| Compound | Symmetry | System | Method | Remark | Result |
|---|---|---|---|---|---|
| Si(110) slab with H atoms on the remaining surface sites | - | band of the bend of SiH bonded to three Si (2 modes per cell) beside the reacting site before the step H2O(g) → OH* + H* (at two bonded surface atoms (bare Si and bare Si)), 1.3 nm² cell | rev-vdW-DF2 | not checked against measurements | IR band intensity per simulation cell (electric field along the surface normal) 1.2 km/mol |
| single W adatom on Ta(110) with Pd in a quarter of its top layer | - | - | transition-state theory on r²SCAN+rVV10 | not checked against measurements; the added element's arrangement is assumed | jump rate per path along the easiest diffusion direction at 25 °C 1.2e-11 s⁻¹; jump rate per path along the easiest diffusion direction at 100 °C 6.2e-07 s⁻¹; jump rate per path along the easiest diffusion direction at 250 °C 0.15 s⁻¹; jump rate per path along the easiest diffusion direction at 400 °C 150 s⁻¹ |
| a-InGaZnO<sub>4</sub> surface at a coverage of 6.9 OH/nm² | - | band of the O-H stretch of OH bonded to Ga and In (one mode per cell) at the reacting site after the step O-SiH2(NEt2)* + H2O → O-SiH2(OH)* + HNEt2 (earlier: SiH2(NEt2)2 binds at O-H and loses NEt2 as HNEt2), 1.2 nm² cell | PBEsol | not checked against measurements; one small patch, and a learned potential made the glass; the product may have lower forms | IR band intensity per simulation cell (electric field along the surface normal) 28 km/mol |
| carbon | Fd-3m | complex formed by a substitutional magnesium impurity and a substitutional arsenic impurity, charge 0, spin 1/2, about C3v symmetry, nucleus: C with 3 C at 1.52 to 1.53 Å and 1 As at 1.83 Å, 1.83 Å from the atom with the most spin, mean of 3 alike | DD-PBE0 on HSE06 geometries | - | isotropic HFCC for ¹³C 10.7 MHz; axial component b of the carbon-13 hyperfine tensor (A∥ = a + 2b) 2.77 MHz; spin density integrated over the atom's Voronoi cell 0.024 electrons |
| reaction Ir(cod)(Cp)* → Ir(Cp)* + cod* on Ir(100) | - | cod: 1,5-cyclooctadiene | harmonic transition-state theory on RPBE//rev-vdW-DF2 | only an estimate, as no saddle converged | lg(k<sub>fwd</sub>/s⁻¹) at 200 °C -26.4; lg(k<sub>fwd</sub>/s⁻¹) at 300 °C -19.6; lg(k<sub>fwd</sub>/s⁻¹) at 400 °C -14.8; log10 of the reverse rate constant in s⁻¹ at 300 °C, per site at unit coverages -42.2; log10 of the probability of reaction per surface impingement from the gas at 300 °C -36.8 |
| clean monoclinic HfO<sub>2</sub>(001) surface | - | O atom (bonded to C, and to Hf of the surface) of intact adsorbed HCOOH, coverage 0.95 per nm² | PBEsol ΔSCF on r²SCAN+rVV10 geometries | not checked against measurements; the surface is metastable, as it has a lower form; at best metastable, as a reacted form is lower; a bond of the surface opens | O 1s XPS chemical shift referenced to the O atom bonded to C in the free HCOOH molecule -1.47 eV |
| cobalt metal | P6<sub>3</sub>/mmc | unsupported (0001) film with a thickness of 0.79 nm, made, 4 atomic layers, with 9.6 Cl atoms/nm² adsorbed in an ordered layer on the top face | r²SCAN on rescaled PBEsol geometries | this method missed its lab check on elements' work functions | mean work function φ (upper and lower surfaces) 4.80 eV |
| hafnium zirconate | P-1 | manganese substituting for zirconium, an ordered alloy, with the pure elements as reservoirs | rev-vdW-DF2 with HSE06 band edges | not checked against measurements | formation energy (E<sub>F</sub> = E<sub>g</sub>/2) 6.39 eV; thermodynamically stable charge state at E<sub>F</sub> = E<sub>VBM</sub> + E<sub>g</sub>/2 -1 e |
| (CH3)2NNH2 on Cl-precovered Rh(111) (6.0 Cl/nm²) | - | 1.01 nm² cell | rev-vdW-DF2 | - | shortest interfacial N–Rh bond, adsorbate N to surface Rh 2.11 Å; r(C–N) within the adsorbate 1.48 Å; nitrogen–nitrogen bond length in the adsorbate 1.47 Å |
| amorphous In-Ga-O with In:Ga = 1:1 | - | In atom (bonded to 6 O; 3.79 Å from the defect) at an O vacancy with one H 3.2 Å away (charge -1; as H on metal; the missing O was bonded to 1 In and 2 Ga; the metals nearest to the vacant site are In at 1.7 Å, Ga at 1.7 Å, Ga at 2.2 Å, Ga at 2.6 Å and Ga at 3.5 Å) | HSE06 on r²SCAN geometries | such values missed their lab check, which had only other elements; a learned potential made the glass; metals trap two of the electrons, and in HSE06 such forms are almost never as stable as charge +1; includes a lasting rearrangement of the glass | indium-115 quadrupolar coupling C_Q 102 MHz |
| NiCp(NO) adsorbed on Ni/Si-terminated NiSi(111) precovered with 1.9 (Cp) per nm² | - | 1.54 nm² cell | r²SCAN+rVV10//rev-vdW-DF2 | the same calculation in rev-vdW-DF2 missed its lab check on clean surfaces | adsorption energy, with more negative values meaning stronger binding -3.00 eV |
| wolfram | Pm-3n | La impurity | optB86b-vdW on r²SCAN geometries | the same calculation in r2SCAN missed its lab check on differences between solutes | activation energy for vacancy-mediated diffusion at equilibrium, referenced to the most stable site 5.04 eV |
| a-In–Ga–Zn–O with cation ratio In:Ga:Zn = 5:1:3 | - | O atom (bonded to 2 In and 2 Zn; 3.65 Å from the defect) at an O vacancy with one H 3.8 Å away (charge -1; as H on metal; the missing O was bonded to 1 Ga and 2 Zn; the metals nearest to the vacant site are In at 1.6 Å, In at 1.8 Å, Zn at 1.9 Å, Zn at 3.5 Å and In at 3.6 Å) | LAK on r²SCAN geometries | such values missed their lab check; a learned potential made the glass; it may ionize in a larger cell; metals trap two of the electrons, and in HSE06 such forms are almost never as stable as charge +1 | C_Q(¹⁷O) 0.73 MHz |
| gas-phase HI activation by CoCl<sub>2</sub> through oxidative addition to yield CoHCl<sub>2</sub>I | - | - | r²SCAN-D4//ωB97X-D3(BJ) | the same calculation in ωB97M-V missed its lab check on transition metals' reaction enthalpies; spin-contaminated; a species has a lower, rearranged form | Δ<sub>r</sub>H(298 K) 84.5 kJ/mol |
| pristine (010) surface of β-Ga<sub>2</sub>O<sub>3</sub> | - | ordered monolayer of the alcohol C8H18O (R-OH → RO* + H*, R = octyl, H* on a surface anion), 2.91 molecules per nm², 2 per cell | BEEF-vdW on rev-vdW-DF2 geometries | this kind of calculation missed its lab check; such changes were mostly too negative; includes a rearrangement of the surface | ΔΦ (vacuum level shift, no band bending) -0.01 eV |
| bare (1-102) surface of α-Al<sub>2</sub>O<sub>3</sub> | - | ordered monolayer of the alcohol C12H26O (R-OH → RO* + H*, R = dodecyl, H* on a surface anion), 4.11 molecules per nm², 1 per cell | rev-vdW-DF2 | this kind of calculation missed its lab check; such tilts were far too large | tail tilt angle θ from the surface normal 46 ° |